Relaxed structures from a DFT study of these cases:
- a Ga vacancy with added H near the interface of Al2O3 on GaN(0001)
- a Ga vacancy near the interface of Al2O3 on GaN(0001)

They can include metastable forms and reference structures, such as a clean host or a free molecule. Learned potentials proposed many of the starting structures, and made any amorphous part.

A periodic cell (Al52Ga74H5N75O79, net moment 2 μB), relaxed in HSE06:
285
Lattice="11.4785 0 0 -0.4415 11.47 0 -0.3313 -0.3754 23.6772" pbc="T T T"
N 7.861 5.501 0.046
N 0.793 10.094 0.04
N 8.742 2.46 0.114
N 2.526 4.009 0.087
N 10.955 4.791 0.123
N 6.539 0.179 0.233
N 0.337 1.693 0.193
N 4.748 6.27 0.165
N 6.963 8.559 0.153
N 3.905 9.371 0.187
N 1.684 7.069 0.256
N 10.046 7.836 0.293
N 9.153 10.892 0.283
Ga 5.159 1.488 0.674
Ga 2.159 2.198 0.701
Ga 7.356 3.741 0.671
Ga 4.312 4.477 0.749
Ga 2.544 10.632 0.739
Ga 8.301 0.737 0.847
Ga 10.476 3.015 0.765
Ga 1.224 5.25 0.797
Ga 9.578 6.009 0.798
Ga 6.554 6.756 0.766
Ga 3.483 7.579 0.813
Ga 0.342 8.364 0.831
Ga 5.669 9.835 0.82
Ga 10.965 11.344 0.792
Ga 8.685 9.087 0.88
N 5.188 1.456 2.665
N 2.115 2.215 2.672
N 10.504 2.985 2.717
N 7.398 3.741 2.674
N 4.31 4.504 2.712
N 1.231 5.277 2.741
N 6.532 6.8 2.727
N 2.542 10.637 2.707
N 10.956 11.389 2.737
N 8.29 0.706 2.775
N 9.614 6.028 2.751
N 3.441 7.576 2.753
N 0.357 8.344 2.769
N 8.725 9.103 2.805
N 5.652 9.87 2.757
Ga 3.435 0.952 3.337
Ga 5.642 3.23 3.329
Ga 6.51 0.2 3.363
Ga 0.356 1.713 3.352
Ga 8.729 2.499 3.365
Ga 2.553 3.99 3.354
Ga 10.944 4.761 3.376
Ga 7.841 5.512 3.351
Ga 4.767 6.286 3.351
Ga 1.677 7.057 3.386
Ga 10.06 7.816 3.381
Ga 6.956 8.581 3.396
Ga 3.873 9.372 3.36
Ga 0.798 10.128 3.395
Ga 9.181 10.899 3.387
N 6.522 0.202 5.315
N 3.429 0.96 5.297
N 0.353 1.716 5.312
N 8.745 2.49 5.324
N 5.646 3.245 5.293
N 2.547 4.001 5.314
N 10.947 4.763 5.329
N 7.85 5.534 5.303
N 4.766 6.307 5.306
N 1.671 7.06 5.34
N 10.066 7.825 5.336
N 6.967 8.605 5.339
N 3.873 9.378 5.312
N 0.789 10.127 5.344
N 9.187 10.904 5.334
Ga 5.191 1.47 5.944
Ga 7.41 3.757 5.945
Ga 4.318 4.52 5.925
Ga 9.613 6.033 5.944
Ga 6.537 6.813 5.945
Ga 3.446 7.589 5.934
Ga 11.391 -0.057 5.976
Ga 8.292 0.702 5.956
Ga 2.109 2.223 5.97
Ga 10.513 2.982 5.974
Ga 1.228 5.271 5.971
Ga 0.349 8.341 5.966
Ga 8.743 9.117 5.951
Ga 5.639 9.89 5.952
Ga 2.557 10.654 5.957
N -0.073 -0.059 7.931
N 8.3 0.695 7.911
N 5.182 1.48 7.892
N 2.102 2.231 7.934
N 10.524 2.979 7.939
N 7.419 3.765 7.895
N 4.313 4.542 7.872
N 1.217 5.277 7.94
N 9.613 6.033 7.892
N 6.552 6.838 7.892
N 3.444 7.606 7.882
N 0.354 8.341 7.941
N 8.765 9.125 7.899
N 5.637 9.907 7.901
N 2.552 10.663 7.905
Ga 6.517 0.23 8.548
Ga 8.741 2.48 8.533
Ga 5.64 3.266 8.499
Ga 4.779 6.329 8.489
Ga 1.692 7.074 8.508
Ga 10.061 7.811 8.51
Ga 6.984 8.643 8.509
Ga 3.87 9.393 8.534
Ga 3.431 0.968 8.579
Ga 0.356 1.703 8.628
Ga 2.572 4.009 8.551
Ga 10.91 4.775 8.577
Ga 7.852 5.55 8.555
Ga 0.804 10.132 8.553
Ga 9.202 10.905 8.568
N 5.637 3.294 10.421
N 4.803 6.354 10.415
N 9.806 7.698 10.43
N 6.985 8.702 10.441
N 6.494 0.28 10.496
N 3.41 0.981 10.535
N 8.745 2.486 10.469
N 2.6 4.017 10.518
N 7.822 5.55 10.516
N 1.884 6.912 10.456
N 3.858 9.419 10.482
N 0.852 10.173 10.498
N 9.234 10.916 10.52
N 0.356 1.678 10.628
N 10.877 4.77 10.558
H 0.648 9.249 10.878
Ga 7.392 3.74 11.057
Ga 4.385 4.591 11.082
Ga 1.199 5.224 11.065
Ga 6.541 6.899 11.08
Ga 3.55 7.646 11.125
Ga 8.749 9.171 11.127
Ga 5.643 9.958 11.06
Ga 8.287 0.708 11.159
Ga 5.162 1.564 11.164
Ga 2.131 2.255 11.234
Ga 10.474 2.951 11.153
Ga 2.581 10.682 11.223
Ga -0.065 -0.144 11.304
Ga 9.538 5.99 11.335
H 8.335 0.652 12.697
O 6.65 7.408 12.838
O 4.828 1.969 12.925
O 7.32 3.393 12.878
O 4.766 4.791 12.925
O 1.071 5.063 12.877
O 3.92 7.51 12.906
O 9.126 8.971 12.918
O 5.369 9.979 12.877
O 1.834 2.507 13.075
O 10.376 3.023 13.079
O -0.183 10.767 13.069
O 2.602 10.892 13.098
O 9.035 6.104 13.152
O 0.203 7.858 13.505
Al 8.211 7.686 13.7
Al 5.605 3.323 13.754
Al 0.471 3.624 13.833
Al 5.349 8.362 13.825
Al 8.711 2.898 13.896
Al 4.032 6.071 13.947
Al 4.202 10.848 13.932
Al 0.821 6.385 14.04
Al 10.682 9.245 14.004
Al 1.604 -0.227 14.324
Al 2.811 2.47 14.58
O 8.645 1.315 14.74
O 2.453 6.159 14.802
O -0.323 5.176 14.857
O 6.981 8.618 14.871
O 5.504 0.461 15.005
O 4.124 3.622 15.021
Al 9.298 5.707 14.955
O 4.271 9.397 14.975
O 0.375 0.881 15.115
O 5.117 6.862 15.054
O 6.643 2.955 15.23
O 8.952 3.987 15.215
O 9.489 7.553 15.157
O 9.489 10.224 15.199
O 3 0.82 15.252
O 0.776 9.808 15.309
Al 10.135 0.49 15.364
O 1.338 3.195 15.41
Al 7.011 1.147 15.578
O 7.492 5.891 15.736
Al 8.008 9.616 15.94
Al 6.514 7.317 16.146
Al 7.445 4.179 16.334
Al 4.48 0.836 16.498
Al 2.409 6.463 16.544
O 7.278 11.079 16.531
Al 0.604 1.956 16.642
Al -0.182 5 16.646
Al 4.051 9.133 16.659
Al 4.349 3.956 16.758
O 10.322 1.37 16.87
O 0.751 6.392 16.94
O 2.553 8.202 16.853
Al 0.986 9.165 16.901
O 9.723 5.786 17.001
Al 9.591 7.573 17.04
O 7.955 8.287 17.129
O 6.143 1.398 17.194
O 3.819 2.362 17.305
O 5.918 4.475 17.418
O 5.305 8.03 17.358
O 10.783 8.852 17.429
O 3.952 10.737 17.449
O -0.08 3.497 17.541
O 3.25 5.21 17.455
O 8.499 3.778 17.806
Al 9.579 2.43 18.038
Al 7.157 0.335 18.057
O 1.495 1.383 18.123
O 1.556 9.859 18.502
Al 9.058 5.322 18.715
O 8.49 1.158 18.762
Al 3.298 2.318 18.988
O 9.696 7.204 19.017
Al 5.06 7.67 19.076
Al 10.273 9.281 19.108
Al 1.52 -0.021 19.222
Al 5.886 4.628 19.235
O 5.901 10.768 19.228
Al 4.078 10.644 19.347
O -0.636 10.998 19.315
Al 0.296 3.439 19.412
O 2.118 3.665 19.362
Al 2.923 5.309 19.389
O 3.736 8.805 19.435
O 8.685 10.099 19.372
O 10.554 2.165 19.536
O 10.7 4.934 19.489
O 4.645 6.007 19.46
O 1.672 6.636 19.481
O 3.387 0.601 19.607
Al 9.85 0.473 19.686
O 4.792 3.269 19.701
O 7.534 5.193 19.725
Al 1.932 8.439 19.66
Al -0.198 6.652 19.817
O 6.486 8.084 19.949
Al 7.108 9.671 19.861
O 0.107 8.491 20.087
O 1.571 -0.276 21.147
O 0.533 3.605 21.331
O 3.04 5.124 21.314
O 3.972 10.622 21.322
O 9.307 0.618 21.419
O 6.726 2.093 21.363
O 5.805 4.769 21.541
O 2.03 8.655 21.478
O 3.397 2.278 21.565
Al 5.233 2.939 21.571
O 8.959 3.853 21.596
O 10.783 6.317 21.566
O 7.234 9.751 21.634
Al 3.16 0.452 21.676
Al 7.602 5.127 21.66
O 8.018 6.918 21.736
O 4.823 7.644 21.755
O 10.026 9.259 21.754
Al 0.468 9.594 21.765
Al 8.344 2.129 21.901
Al 2.232 3.635 21.875
Al 10.605 4.519 21.91
Al 6.627 8.065 21.891
Al 4.475 5.896 21.974
Al 3.658 9.006 22.006
Al 9.628 7.523 22.142
Al 8.756 10.467 22.14
H 6.243 -0.224 22.891
H -0.014 1.299 22.852
H 1.347 6.722 22.915
N 3.093 0.515 23.657
N 5.258 2.87 23.659

A periodic cell (Al52Ga74H5N75O79, charge -1, net moment 1 μB), relaxed in HSE06:
285
Lattice="11.4785 0 0 -0.4415 11.47 0 -0.3313 -0.3754 23.6772" pbc="T T T"
N 7.861 5.501 0.043
N 0.791 10.095 0.034
N 8.742 2.46 0.111
N 2.526 4.008 0.084
N 10.954 4.791 0.115
N 6.963 8.559 0.148
N 6.539 0.179 0.229
N 0.336 1.694 0.189
N 4.748 6.269 0.159
N 1.684 7.069 0.248
N 3.905 9.372 0.182
N 10.046 7.836 0.286
N 9.151 10.891 0.277
Ga 5.159 1.488 0.674
Ga 2.158 2.199 0.701
Ga 7.356 3.742 0.672
Ga 4.311 4.478 0.749
Ga 2.544 10.632 0.737
Ga 8.3 0.736 0.847
Ga 10.476 3.017 0.764
Ga 1.223 5.25 0.795
Ga 9.579 6.008 0.796
Ga 6.554 6.756 0.766
Ga 3.483 7.579 0.809
Ga 0.342 8.364 0.827
Ga 5.67 9.835 0.819
Ga 10.963 11.344 0.79
Ga 8.685 9.086 0.878
N 5.189 1.458 2.661
N 2.115 2.217 2.667
N 10.504 2.988 2.713
N 7.397 3.742 2.671
N 4.31 4.505 2.708
N 1.23 5.278 2.735
N 9.615 6.029 2.745
N 6.532 6.801 2.724
N 3.441 7.576 2.744
N 2.544 10.638 2.701
N 10.955 11.391 2.732
N 8.289 0.707 2.772
N 0.356 8.346 2.76
N 8.725 9.103 2.799
N 5.653 9.87 2.753
Ga 3.435 0.954 3.338
Ga 5.642 3.232 3.333
Ga 6.51 0.2 3.366
Ga 0.356 1.716 3.353
Ga 8.73 2.5 3.367
Ga 2.551 3.993 3.358
Ga 10.945 4.765 3.381
Ga 7.842 5.514 3.355
Ga 4.765 6.288 3.356
Ga 1.677 7.059 3.386
Ga 10.061 7.817 3.384
Ga 6.958 8.582 3.4
Ga 3.874 9.371 3.361
Ga 0.798 10.128 3.394
Ga 9.18 10.898 3.389
N 6.521 0.203 5.313
N 3.43 0.966 5.292
N 0.354 1.722 5.306
N 8.745 2.491 5.321
N 5.646 3.248 5.291
N 2.545 4.006 5.311
N 10.947 4.77 5.328
N 7.851 5.537 5.303
N 4.764 6.309 5.303
N 1.671 7.063 5.327
N 10.067 7.827 5.33
N 6.97 8.607 5.339
N 3.877 9.377 5.304
N 0.791 10.131 5.335
N 9.185 10.902 5.331
Ga 5.191 1.472 5.949
Ga 7.41 3.76 5.95
Ga 4.315 4.524 5.933
Ga 11.391 -0.053 5.97
Ga 8.293 0.703 5.96
Ga 2.109 2.229 5.977
Ga 10.514 2.989 5.979
Ga 1.229 5.283 5.988
Ga 9.615 6.041 5.958
Ga 6.533 6.814 5.951
Ga 3.438 7.589 5.95
Ga 0.354 8.339 5.976
Ga 8.749 9.113 5.964
Ga 5.639 9.889 5.958
Ga 2.563 10.655 5.952
N -0.078 -0.05 7.915
N 8.301 0.697 7.91
N 5.184 1.482 7.892
N 2.103 2.234 7.934
N 10.523 2.984 7.936
N 7.418 3.768 7.893
N 4.311 4.543 7.873
N 1.217 5.287 7.936
N 9.613 6.044 7.9
N 6.548 6.838 7.89
N 3.44 7.609 7.88
N 0.357 8.345 7.923
N 8.772 9.12 7.909
N 5.642 9.907 7.902
N 2.564 10.667 7.888
Ga 8.743 2.485 8.536
Ga 5.636 3.271 8.504
Ga 4.768 6.337 8.505
Ga 10.079 7.813 8.548
Ga 6.988 8.639 8.512
Ga 3.869 9.386 8.541
Ga 0.807 10.124 8.516
Ga 6.518 0.228 8.551
Ga 3.429 0.967 8.585
Ga 0.357 1.705 8.629
Ga 2.563 4.022 8.567
Ga 10.92 4.784 8.584
Ga 7.851 5.555 8.558
Ga 1.692 7.084 8.621
Ga 9.206 10.905 8.568
N 5.64 3.296 10.424
N 4.808 6.359 10.42
N 7.011 8.693 10.442
N 0.891 10.37 10.425
N 6.5 0.271 10.497
N 3.419 0.984 10.539
N 8.746 2.49 10.47
N 2.594 4.013 10.524
N 7.827 5.557 10.514
N 1.747 7.042 10.503
N 9.998 7.753 10.491
N 3.871 9.404 10.483
N 9.231 10.914 10.519
N 0.351 1.691 10.628
N 10.886 4.782 10.553
H 10.939 7.954 10.841
Ga 1.23 5.332 11.034
Ga 10.479 2.981 11.141
Ga 7.394 3.753 11.054
Ga 4.373 4.601 11.069
Ga 6.526 6.895 11.076
Ga 3.435 7.603 11.093
Ga 8.781 9.144 11.107
Ga 5.649 9.935 11.051
Ga 8.29 0.708 11.154
Ga 5.171 1.564 11.16
Ga 2.131 2.269 11.226
Ga 2.61 10.662 11.227
Ga -0.081 -0.133 11.309
Ga 9.543 6.019 11.291
H 8.346 0.667 12.694
O 6.644 7.406 12.837
O 4.854 1.948 12.93
O 7.322 3.4 12.88
O 4.755 4.78 12.926
O 1.064 5.066 12.862
O 3.916 7.504 12.885
O 9.114 8.986 12.921
O 5.378 9.979 12.874
O 1.833 2.503 13.08
O 10.376 3.024 13.076
O 9.035 6.118 13.134
O -0.185 10.77 13.069
O 2.606 10.902 13.104
O 0.184 7.874 13.59
Al 5.603 3.323 13.745
Al 8.203 7.691 13.688
Al 0.473 3.633 13.811
Al 5.331 8.353 13.8
Al 8.717 2.899 13.884
Al 4.019 6.076 13.927
Al 4.211 10.846 13.92
Al 0.819 6.384 14.018
Al 10.664 9.265 13.996
Al 1.607 -0.209 14.319
Al 2.796 2.484 14.588
O 8.638 1.323 14.746
O 2.443 6.154 14.802
O -0.333 5.189 14.853
Al 9.292 5.711 14.927
O 6.967 8.619 14.871
O 5.494 0.453 15.014
O 4.118 3.617 15.026
O 5.102 6.857 15.049
O 4.26 9.393 14.963
O 0.361 0.9 15.098
O 6.63 2.955 15.236
O 8.946 3.991 15.208
O 9.451 7.547 15.164
O 9.485 10.226 15.204
O 2.983 0.842 15.267
O 0.792 9.856 15.334
Al 10.127 0.493 15.36
O 1.322 3.212 15.414
Al 6.999 1.152 15.576
O 7.479 5.886 15.741
Al 7.998 9.612 15.934
Al 6.499 7.314 16.131
Al 7.443 4.178 16.33
Al 4.466 0.836 16.495
Al 2.399 6.45 16.541
O 7.273 11.079 16.526
Al 0.596 1.953 16.634
Al -0.193 4.986 16.632
Al 4.038 9.125 16.644
Al 4.352 3.953 16.756
O 10.319 1.35 16.878
O 2.54 8.193 16.855
Al 0.987 9.177 16.902
O 9.719 5.784 17.01
O 0.758 6.345 16.988
Al 9.577 7.569 17.029
O 7.947 8.295 17.137
O 6.133 1.394 17.197
O 3.818 2.364 17.314
O 5.918 4.469 17.424
O 5.294 8.028 17.352
O 10.786 8.835 17.425
O 3.941 10.729 17.443
O -0.106 3.484 17.542
O 3.26 5.21 17.459
O 8.496 3.771 17.806
Al 9.582 2.426 18.035
Al 7.154 0.333 18.051
O 1.483 1.382 18.121
O 1.558 9.86 18.509
Al 9.058 5.316 18.712
O 8.485 1.155 18.762
Al 3.304 2.321 18.995
O 9.693 7.206 19.027
Al 5.056 7.667 19.067
Al 10.268 9.265 19.103
Al 1.514 -0.02 19.219
Al 5.887 4.626 19.235
O 5.896 10.762 19.221
Al 4.072 10.64 19.336
O -0.64 10.987 19.312
Al 0.293 3.43 19.407
O 2.116 3.664 19.358
Al 2.922 5.308 19.383
O 3.735 8.801 19.437
O 8.682 10.094 19.37
O 10.551 2.157 19.54
O 10.695 4.926 19.5
O 4.646 6.005 19.465
O 1.676 6.634 19.496
O 3.385 0.601 19.603
Al 9.846 0.464 19.68
O 4.795 3.268 19.707
O 7.535 5.189 19.726
Al 1.931 8.437 19.66
Al -0.196 6.647 19.811
O 6.482 8.079 19.944
Al 7.105 9.665 19.852
O 0.107 8.489 20.086
O 1.567 -0.273 21.144
O 0.533 3.598 21.329
O 3.042 5.118 21.312
O 3.97 10.622 21.317
O 9.303 0.613 21.415
O 6.725 2.089 21.363
O 5.807 4.768 21.541
O 2.029 8.66 21.477
O 3.395 2.275 21.56
Al 5.234 2.939 21.575
O 8.958 3.85 21.594
O 10.786 6.316 21.563
O 7.23 9.749 21.625
Al 3.159 0.451 21.673
Al 7.603 5.126 21.66
O 8.017 6.917 21.732
O 10.023 9.258 21.749
O 4.822 7.644 21.753
Al 0.465 9.595 21.761
Al 8.344 2.126 21.899
Al 2.231 3.633 21.874
Al 10.605 4.518 21.899
Al 6.625 8.064 21.887
Al 4.475 5.894 21.969
Al 3.658 9.007 22.002
Al 9.628 7.521 22.136
Al 8.752 10.464 22.135
H -0.014 1.301 22.848
H 6.242 -0.223 22.887
H 1.346 6.721 22.908
N 3.092 0.515 23.652
N 5.257 2.87 23.656

A periodic cell (Al52Ga74H5N75O79, charge -1, net moment 1 μB), relaxed in HSE06:
285
Lattice="11.4785 0 0 -0.4415 11.47 0 -0.3313 -0.3754 23.6772" pbc="T T T"
N 7.863 5.5 0.041
N 0.793 10.094 0.034
N 8.743 2.459 0.11
N 2.527 4.007 0.084
N 10.956 4.79 0.114
N 6.964 8.559 0.147
N 6.54 0.179 0.228
N 0.338 1.693 0.189
N 4.75 6.269 0.158
N 1.686 7.069 0.248
N 3.906 9.371 0.181
N 10.047 7.835 0.286
N 9.153 10.89 0.277
Ga 5.16 1.488 0.674
Ga 2.16 2.198 0.702
Ga 7.358 3.741 0.671
Ga 4.312 4.477 0.749
Ga 2.545 10.631 0.737
Ga 8.302 0.736 0.846
Ga 10.478 3.016 0.763
Ga 1.224 5.25 0.793
Ga 9.581 6.007 0.795
Ga 6.555 6.755 0.764
Ga 3.485 7.578 0.809
Ga 0.343 8.363 0.827
Ga 5.67 9.835 0.818
Ga 10.965 11.343 0.79
Ga 8.686 9.085 0.878
N 5.189 1.457 2.661
N 2.116 2.216 2.668
N 10.505 2.986 2.712
N 7.399 3.741 2.669
N 4.311 4.504 2.708
N 1.232 5.277 2.733
N 9.616 6.027 2.744
N 6.533 6.8 2.722
N 3.442 7.576 2.744
N 2.544 10.637 2.701
N 10.957 11.39 2.731
N 8.291 0.706 2.771
N 0.358 8.345 2.76
N 8.726 9.103 2.799
N 5.653 9.87 2.753
Ga 3.436 0.953 3.339
Ga 5.643 3.232 3.332
Ga 6.511 0.2 3.365
Ga 0.357 1.714 3.354
Ga 8.731 2.499 3.367
Ga 2.553 3.992 3.357
Ga 10.947 4.763 3.378
Ga 7.843 5.513 3.352
Ga 4.766 6.287 3.355
Ga 1.678 7.058 3.386
Ga 10.063 7.816 3.382
Ga 6.958 8.581 3.397
Ga 3.874 9.371 3.362
Ga 0.799 10.128 3.395
Ga 9.182 10.899 3.388
N 6.523 0.203 5.312
N 3.43 0.963 5.294
N 0.355 1.718 5.308
N 8.746 2.491 5.321
N 5.647 3.247 5.29
N 2.546 4.005 5.31
N 10.95 4.766 5.324
N 7.851 5.535 5.3
N 4.765 6.309 5.303
N 1.672 7.062 5.326
N 10.068 7.826 5.328
N 6.968 8.606 5.335
N 3.874 9.378 5.306
N 0.792 10.129 5.335
N 9.189 10.905 5.331
Ga 5.192 1.471 5.948
Ga 7.411 3.759 5.949
Ga 4.316 4.524 5.933
Ga 9.616 6.035 5.949
Ga 3.439 7.589 5.95
Ga -0.083 -0.057 5.978
Ga 8.294 0.703 5.959
Ga 2.111 2.228 5.976
Ga 10.516 2.986 5.979
Ga 1.23 5.282 5.987
Ga 6.534 6.814 5.95
Ga 0.356 8.338 5.976
Ga 8.747 9.115 5.955
Ga 5.638 9.888 5.956
Ga 2.559 10.654 5.96
N -0.07 -0.056 7.927
N 8.302 0.696 7.909
N 5.185 1.482 7.891
N 2.105 2.236 7.933
N 10.526 2.981 7.936
N 7.42 3.767 7.893
N 4.313 4.544 7.872
N 1.218 5.285 7.936
N 9.616 6.035 7.889
N 6.552 6.838 7.89
N 3.44 7.608 7.88
N 0.357 8.344 7.923
N 8.768 9.125 7.896
N 5.64 9.908 7.899
N 2.556 10.667 7.899
Ga 6.518 0.228 8.55
Ga 8.745 2.483 8.536
Ga 5.638 3.271 8.503
Ga 4.77 6.337 8.503
Ga 10.079 7.813 8.514
Ga 6.988 8.641 8.51
Ga 3.868 9.386 8.541
Ga 3.43 0.969 8.584
Ga 0.36 1.704 8.629
Ga 2.565 4.023 8.568
Ga 10.922 4.781 8.584
Ga 7.855 5.554 8.558
Ga 1.692 7.081 8.62
Ga 0.808 10.124 8.55
Ga 9.206 10.904 8.567
N 5.639 3.294 10.423
N 4.812 6.358 10.418
N 9.808 7.701 10.425
N 6.993 8.7 10.439
N 6.498 0.275 10.495
N 3.412 0.981 10.537
N 8.75 2.487 10.47
N 2.595 4.014 10.525
N 7.828 5.55 10.516
N 1.749 7.043 10.503
N 3.861 9.409 10.481
N 0.856 10.169 10.49
N 9.237 10.917 10.518
N 0.36 1.672 10.627
N 10.893 4.77 10.555
H 0.721 9.205 10.815
Ga 1.233 5.336 11.035
Ga 5.633 9.943 11.049
Ga 10.489 2.964 11.141
Ga 7.394 3.744 11.054
Ga 4.375 4.601 11.069
Ga 6.531 6.896 11.075
Ga 3.441 7.604 11.09
Ga 8.757 9.169 11.119
Ga 8.29 0.707 11.154
Ga 5.164 1.563 11.158
Ga 2.133 2.271 11.227
Ga 2.585 10.672 11.211
Ga -0.052 -0.156 11.29
Ga 9.554 5.989 11.313
H 8.337 0.66 12.694
O 6.655 7.406 12.835
O 4.849 1.954 12.927
O 7.324 3.397 12.88
O 4.76 4.782 12.925
O 1.063 5.071 12.863
O 3.923 7.503 12.882
O 9.126 8.982 12.919
O 5.38 9.979 12.872
O 1.834 2.509 13.081
O 10.378 3.026 13.075
O 9.042 6.109 13.142
O -0.184 10.781 13.073
O 2.604 10.908 13.097
O 0.194 7.883 13.605
Al 5.605 3.324 13.744
Al 8.213 7.688 13.689
Al 0.474 3.636 13.812
Al 5.338 8.353 13.799
Al 8.72 2.899 13.885
Al 4.023 6.077 13.927
Al 4.208 10.843 13.915
Al 0.822 6.387 14.022
Al 10.673 9.276 13.994
Al 1.61 -0.2 14.318
Al 2.798 2.49 14.587
O 8.64 1.321 14.744
O 2.447 6.155 14.802
O -0.331 5.189 14.854
Al 9.293 5.707 14.938
O 6.972 8.618 14.869
O 5.494 0.451 15.008
O 4.121 3.622 15.025
O 5.108 6.858 15.046
O 4.261 9.391 14.96
O 0.362 0.908 15.098
O 6.631 2.954 15.234
O 8.949 3.986 15.211
O 9.45 7.543 15.165
O 9.489 10.226 15.202
O 2.984 0.848 15.266
O 0.797 9.868 15.338
Al 10.131 0.494 15.358
O 1.325 3.217 15.416
Al 7 1.149 15.571
O 7.481 5.882 15.746
Al 8.002 9.611 15.934
Al 6.504 7.314 16.13
Al 7.443 4.174 16.332
Al 4.468 0.835 16.491
Al 2.402 6.451 16.541
O 7.275 11.077 16.524
Al 0.598 1.954 16.634
Al -0.187 4.983 16.633
Al 4.04 9.125 16.64
Al 4.354 3.954 16.756
O 10.32 1.348 16.879
O 2.541 8.193 16.854
Al 0.99 9.181 16.901
O 9.723 5.781 17.009
O 0.762 6.343 16.99
Al 9.58 7.567 17.03
O 7.95 8.295 17.138
O 6.135 1.392 17.193
O 3.82 2.364 17.312
O 5.296 8.028 17.35
O 5.92 4.466 17.426
O 10.789 8.834 17.424
O 3.942 10.729 17.441
O -0.105 3.482 17.543
O 3.263 5.211 17.459
O 8.498 3.769 17.807
Al 7.155 0.331 18.048
Al 9.583 2.424 18.035
O 1.486 1.383 18.122
O 1.56 9.86 18.51
Al 9.06 5.314 18.711
O 8.485 1.153 18.761
Al 3.303 2.32 18.993
O 9.695 7.204 19.024
Al 5.058 7.666 19.065
Al 10.271 9.266 19.101
Al 1.516 -0.02 19.22
Al 5.888 4.625 19.236
O 5.898 10.761 19.219
Al 4.073 10.639 19.334
O -0.638 10.987 19.311
Al 0.294 3.429 19.408
O 2.117 3.664 19.357
Al 2.924 5.307 19.383
O 3.736 8.8 19.436
O 8.685 10.093 19.37
O 10.551 2.156 19.54
O 10.697 4.925 19.5
O 4.647 6.005 19.465
O 1.678 6.634 19.497
O 3.387 0.6 19.603
Al 9.847 0.463 19.679
O 4.795 3.267 19.707
O 7.537 5.189 19.726
Al 1.933 8.437 19.66
Al -0.194 6.646 19.81
O 6.483 8.078 19.943
Al 7.106 9.664 19.851
O 0.109 8.488 20.086
O 1.568 -0.273 21.144
O 0.535 3.597 21.329
O 3.043 5.117 21.312
O 3.971 10.621 21.317
O 9.304 0.612 21.414
O 6.727 2.089 21.362
O 5.808 4.767 21.54
O 2.03 8.66 21.477
O 3.396 2.274 21.561
Al 5.234 2.938 21.574
O 8.959 3.849 21.594
O 10.787 6.316 21.562
O 7.232 9.748 21.624
Al 3.16 0.45 21.673
Al 7.604 5.125 21.659
O 8.018 6.917 21.732
O 10.025 9.257 21.749
O 4.823 7.644 21.753
Al 0.466 9.594 21.761
Al 8.345 2.125 21.898
Al 2.233 3.632 21.874
Al 10.607 4.517 21.898
Al 6.626 8.063 21.886
Al 4.477 5.894 21.968
Al 3.659 9.007 22.002
Al 9.63 7.521 22.136
Al 8.753 10.463 22.135
H -0.012 1.3 22.847
H 6.243 -0.223 22.887
H 1.347 6.721 22.907
N 3.093 0.514 23.652
N 5.258 2.869 23.655
